Calculated properties

With HSE06, we obtain for a nanosheet of SnCdSSe (under an in-plane biaxial strain of +1.6%) a computed band gap E_g of 1.31 eV.